When Co2Mn3F10 (space group C2/m) (element: Mn) is calculated with r²SCAN+U+V (U and V by linear response), the largest magnetic moment on any atom calculated with r2SCAN+U+V is 4.29 μ_B.

When sodium manganese dioxide (space group C2/c) (element: Mn) is calculated with r²SCAN+U+V (U and V by linear response), the largest magnetic moment on any atom calculated with r2SCAN+U+V is 3.43 μ_B.

We ran r²SCAN+U+V (U and V by linear response) on TlMn2ScSe4 (space group P-3m1) (element: Mn) and found that its largest magnetic moment on any atom calculated with r2SCAN+U+V is 4.46 μ_B.

When chromium antimony triselenide (space group Pnma) (element: Cr) is calculated with r²SCAN+U+V (U and V by linear response), the largest magnetic moment on any atom calculated with r2SCAN+U+V is 3.35 μ_B.

We ran r²SCAN+U+V (U and V by linear response) on β-iron(II) sulfate (element: Fe) and found that its largest magnetic moment on any atom calculated with r2SCAN+U+V is 3.47 μ_B.

When MoClF2 (space group I41/amd) (element: Mo) is calculated with r²SCAN+U+V (U and V by linear response), the largest magnetic moment on any atom calculated with r2SCAN+U+V is 1.73 μ_B.

When cobalt trifluoride (space group I4/mcm) (element: Co) is calculated with r²SCAN+U+V (U and V by linear response), the largest magnetic moment on any atom calculated with r2SCAN+U+V is 3.14 μ_B.

We ran r²SCAN+U+V (U and V by linear response) on LiFeScS3 (space group P6322) (element: Fe) and found that its largest magnetic moment on any atom calculated with r2SCAN+U+V is 3.63 μ_B.

We ran r²SCAN+U+V (U and V by linear response) on MoBr2Cl (space group Fddd) (element: Mo) and found that its largest magnetic moment on any atom calculated with r2SCAN+U+V is 2.21 μ_B.